DFT results

compound	symmetry	system	method	remark	result
amorphous In-Zn oxide (In:Zn = 1:3)	-	Zn atom (bonded to 4 O; 3.49 Å from the defect) at an O vacancy holding one H (charge +1; as H on metal; the missing O was bonded to 4 Zn; nearest metals Zn at 1.9 Å, Zn at 2.0 Å, Zn at 2.1 Å, Zn at 2.7 Å and Zn at 3.4 Å)	HSE06 on r²SCAN geometries	such values missed their lab check; a learned potential made the glass	quadrupole coupling C_Q of ⁶⁷Zn -20.1 MHz
CH3OH* → CH3* + OH* over Mo(110) precovered with acetylacetonate at 2.3 nm⁻²	-	1.75 nm² cell, acac: acetylacetonate	r²SCAN+rVV10//rev-vdW-DF2	the same calculation in rev-vdW-DF2 missed its lab check on clean surfaces' barriers; the layer has a lower arrangement that the search missed; the barrier may be too low, as DFT didn't follow the whole path	activation barrier from the adsorbed reactant 1.13 eV; energy of the transition state relative to the gas-phase reactant 0.04 eV
bare (111)-oriented copper surface	-	C atom (bonded to H and 2 C, and to Cu of the surface; one of 2 alike) of intact adsorbed tricarbonyl(1,3-cyclohexadiene)ruthenium, coverage 1.14 per nm²	RPBE ΔSCF on r²SCAN+rVV10 geometries	its lab check passed, but had no case like this; partly dissociated, with a bond stretched by over 18%; at best metastable, as a reacted form is lower	core-level C 1s binding energy (from the Fermi level, calibrated to one measured line) 283.74 eV
a-GaZnO (Ga:Zn = 5:1)	-	O atom (bonded to 3 Ga; 2.62 Å from the defect) at interstitial H (charge +1; as a hydroxyl; nearest metals Ga at 2.4 Å, Ga at 2.4 Å, Ga at 2.6 Å, Zn at 2.7 Å and Zn at 3.1 Å)	r²SCAN	such values missed their lab check; a learned potential made the glass; the sign means little, as η is near 1	quadrupole coupling C_Q of ¹⁷O 4.73 MHz; field-gradient asymmetry η 0.97
AlCl3 adsorbed on Al-terminated RuAl(100) precovered with 1.9 dmbd per nm²	-	1.61 nm² cell, dmbd: 2,3-dimethylbutadiene	rev-vdW-DF2	this method missed its lab check on clean surfaces; the clean surface's cell may differ in width	change in adsorption energy from the clean surface (positive if weaker) 0.04 eV
ferroelectric o-phase (Pca21) Hf0.5Zr0.5O2 (001) layer between two grounded V (110) contacts	-	8 cation planes thick, ordered alloy, bcc V strained to fit the film, abrupt single-domain model, polarization counted from cubic fluorite, polarized from bottom to top, with one O moved from the film's outermost layer into the electrode at the top interface, one per 79 Å², neutral cell, planes counted from the interface that the polarization points away from	r²SCAN+rVV10	not checked against measurements	defect-induced band shift relative to the Fermi level in cation plane 7 0.02 eV; defect-induced band shift relative to the Fermi level in cation plane 8 0.07 eV
theta-Al2O3	-	Mg_Al–Hf_Al, charge +1, spin 1/2, on the Al site with 6 O at a mean 1.93 Å and the Al site with 6 O at a mean 1.93 Å, about C1 symmetry, nucleus: O with 2 Al at 1.73 Å and 1 Mg at 1.97 Å, 2.9 Å from the atom with the most spin	r²SCAN on HSE06 geometries	HSE06, which gave the structure, may spread the hole too far	quadrupole coupling eQVzz/h of ¹⁷O 2.67 MHz; net spin on the atom (in its Voronoi cell) 0.044 electrons
amorphous Ti42Si8N50 with one Ti atom replaced by Re	-	mean over sites	r²SCAN	not checked against measurements; a learned potential made the glass; the electronic state varies in some hops; sites were chosen for an easy hop of the host's atom	barrier to hop into a neighbouring Ti vacancy 1.64 eV
ordered Hf0.5Zr0.5O2	Pc, No. 7	Si_Hf–N_O, polar orthorhombic phase, Hf and Zr in alternate (001) planes, charge +2, spin 1/2, on the O site with 2 Hf and 2 Zr at a mean 2.19 Å, about C1 symmetry, nucleus: O with 1 Hf at 2.05 Å and 2 Zr at 2.05 to 2.13 Å, 2.87 Å from the atom with the most spin	DD-PBE0 on HSE06 geometries	-	isotropic ¹⁷O hyperfine coupling a -3.22 MHz; axial ¹⁷O hyperfine coupling b (A∥ = a + 2b) -1.27 MHz; quadrupole coupling eQVzz/h of ¹⁷O 1.17 MHz; net spin on the atom (in its Voronoi cell) 0.007 electrons
AlN	-	Re_Al, charge +4, atom: Al with 4 N at 1.85 to 2.07 Å, 3.2 Å from the defect	PBEsol ΔSCF on r²SCAN geometries	such values missed their lab check, which had only other elements	core-level Al 2p binding-energy shift (relative to the perfect crystal) 2.11 eV
zinc-blende GaP	F-43m	N on P's site next to a vacancy of P, charge +3, Cs symmetry, local vibrational mode: the 3rd highest of 3	r²SCAN	-	harmonic wavenumber 432 cm-1; harmonic wavenumber (64-site cell, one k-point) 427 cm-1; harmonic wavenumber (¹⁵N in place of ¹⁴N at the defect's N) 421 cm-1
a-InZnO (In:Zn = 5:1)	-	O atom (neighbours Zn at 2.00 Å (which has 5 O), Zn at 2.02 Å (4 O), Zn at 2.16 Å (5 O), In at 2.18 Å (5 O); 2.75 Å from the defect) at an O vacancy (charge 0; the missing O was bonded to 3 In; nearest metals In at 1.8 Å, In at 1.9 Å, In at 2.2 Å, Zn at 3.4 Å and Zn at 3.5 Å), 1 eV broadening, energy scale calibrated to ZnO's measured peak	r²SCAN with half a core hole	not checked against measurements; a learned potential made the glass; it may ionize in a larger cell; includes a lasting rearrangement of the glass	peak cross-section of the O K-edge absorption (1st of 3 peaks) 1.21 Mb; peak cross-section of the O K-edge absorption (2nd of 3 peaks) 1.03 Mb; peak cross-section of the O K-edge absorption (3rd of 3 peaks) 0.70 Mb